[LAK] Pd6NiPtGe4Si4 in #8 (remark: doubtful: it includes the strain energy of another functional's geometry): energy of mixing from Pd3NiGe2Si2 and Pd3PtGe2Si2 in the Pm structure = -1.358 meV/atom